DFT results

With r2SCAN+U, we obtain for Fe2O4Pb in Pnma a shear elastic modulus of 75 GPa and a Young's modulus of 196 GPa. Calculations on LiO6ScTi2 in Pmc2_1 with r2SCAN yield a shear elastic modulus of 91 GPa and a Young's modulus of 233 GPa. Calculations on Re2TiW in Fm-3m with r2SCAN yield a shear elastic modulus of 160 GPa and a Young's modulus of 408 GPa. With r2SCAN+rVV10, we obtain for S4SiV2 in Fd-3m a shear elastic modulus of 52 GPa and a Young's modulus of 133 GPa. Calculations on Co3Fe4 in I4/mmm with r2SCAN yield a shear elastic modulus of 110 GPa and a Young's modulus of 279 GPa. Calculations on Be2GeO4 in Pc with r2SCAN yield a shear elastic modulus of 84 GPa and a Young's modulus of 208 GPa. Calculations on NiO6TaV in C2/m with r2SCAN yield a shear elastic modulus of 80 GPa and a Young's modulus of 205 GPa. With r2SCAN, we obtain for AlSbTeZn in R3m a shear elastic modulus of 29 GPa and a Young's modulus of 73 GPa. With r2SCAN+rVV10, we obtain for InMgSbSe in Pmn2_1 a shear elastic modulus of 19 GPa and a Young's modulus of 49 GPa. Calculations on K2Se3 (potassium triselenide) in Immm with r2SCAN+rVV10 yield a shear elastic modulus of 18 GPa and a Young's modulus of 45 GPa. Calculations on GeMg4Ni in Cmce with r2SCAN yield a shear elastic modulus of 40 GPa and a Young's modulus of 99 GPa. With r2SCAN+U, we obtain for MnNbO4 in P-1 a shear elastic modulus of 76 GPa and a Young's modulus of 198 GPa. With r2SCAN, we obtain for Sc8MoB12O3 in P-3m1 a shear elastic modulus of 178 GPa and a Young's modulus of 414 GPa. Calculations on B2Ir3La in P6/mmm with r2SCAN yield a shear elastic modulus of 114 GPa and a Young's modulus of 296 GPa. Calculations on Hf4CN2 in C2/m with r2SCAN yield a shear elastic modulus of 136 GPa and a Young's modulus of 339 GPa. Calculations on Mo4N8Zn2Zr in P2/c with r2SCAN yield a shear elastic modulus of 128 GPa and a Young's modulus of 331 GPa. Calculations on Li2Lu2N7Y4 in R3m with r2SCAN yield a shear elastic modulus of 101 GPa and a Young's modulus of 247 GPa. Calculations on InAl3SbAs3 in R3m with r2SCAN yield a shear elastic modulus of 37 GPa and a Young's modulus of 92 GPa. With r2SCAN, we obtain for Al4Fe17Ga4V7 in I4/mmm a shear elastic modulus of 98 GPa and a Young's modulus of 242 GPa. Calculations on Br2La2Te in R-3m with r2SCAN+rVV10 yield a shear elastic modulus of 11 GPa and a Young's modulus of 29 GPa. Calculations on BiInS in C2/m with r2SCAN+rVV10 yield a shear elastic modulus of 10 GPa and a Young's modulus of 25 GPa. With r2SCAN+rVV10, we obtain for SnSr4Te5 in R-3m a shear elastic modulus of 23 GPa and a Young's modulus of 58 GPa. Calculations on GaO6PbSb in P4_2nm with r2SCAN yield a shear elastic modulus of 85 GPa and a Young's modulus of 222 GPa. With r2SCAN, we obtain for V6RhGa in Pm-3 a shear elastic modulus of 95 GPa and a Young's modulus of 247 GPa.